orthorhombic HfV2Mn in Immm, no. 71 by HSEsol => volume 14.0 Å³ per atom
tetragonal Na2TlAsSe4 in I-42m, no. 121 by r²SCAN-L => volume 29.4 Å³ per atom